Calculated properties

| Compound | Symmetry | Method | Remark | Bulk modulus B [GPa] |
|---|---|---|---|---|
| LaInGe | P3m1 | GGA-PBEsol | - | 59 |
| Nb<sub>4</sub>GaSi | #97 | HSE06 hybrid DFT | - | 197 |
| Ti<sub>3</sub>Ir<sub>2</sub>PdGaAl<sub>2</sub> | #38 | SevenNet-l3i5 (machine-learned potential) | - | 155 |
| HfV<sub>3</sub>C<sub>4</sub> | #221 | GGA-PBEsol | - | 292 |
| BaFe<sub>2</sub>SbAs | #107 | HSE06 hybrid DFT | doubtful: a missing or small moment may come from starting with too little spin, or none | 69 |
| Mg<sub>2</sub>SeTe | #122 | GGA-PBEsol | - | 42 |
| Li<sub>2</sub>CuPS<sub>4</sub> | #82 | PET-OMAD-S+D3(BJ) (machine-learned potential) | - | 53 |
| ZrMoS<sub>4</sub> | #6 | rVV10 | - | 50 |
| Co2RhNi3Mg6 | Immm | GGA-PBEsol | - | 106 |
| TaPtCuZn | #216 | GGA-PBEsol | - | 208 |
| Cu₂Ga₂SeSTe₂ | C2 | SevenNet-l3i5 (machine-learned potential) | - | 57 |
| NbNiCuIn | F-43m | GGA-PBEsol | - | 172 |
| Y2SSe2 | Immm | PET-OMAD-S (machine-learned potential) | - | 54 |
| YAlWS<sub>6</sub> | #149 | PET-MAD-S 1.6 (machine-learned potential) | - | 79 |
| V<sub>3</sub>CrW<sub>2</sub> | #38 | GGA-PBEsol | - | 250 |
| Ca<sub>2</sub>IrO<sub>3</sub> | #71 | GGA-PBEsol | - | 130 |
| CdHg2BeS4 | Cm | MACE-MPA-0 (machine-learned potential) | - | 54 |
| Ga3B2As4Sb | Imm2 | GGA-PBEsol | - | 84 |
| Nb<sub>4</sub>B<sub>2</sub>SnSe | #187 | MACE-MPA-0 (machine-learned potential) | - | 143 |
| Y<sub>2</sub>In<sub>2</sub>Se<sub>3</sub>S<sub>3</sub> | #1 | SevenNet-0 (machine-learned potential) | - | 53 |
| NbMoRhAl<sub>5</sub> | #25 | GGA-PBEsol | - | 154 |
| CsSnH | Ama2 | r2SCAN meta-GGA | - | 13 |
| Ga<sub>3</sub>NP<sub>2</sub> | #44 | GGA-PBEsol | - | 105 |
| Pb<sub>4</sub>CdTeSe<sub>4</sub> | #87 | GFN1-xTB (tight binding) | - | 55 |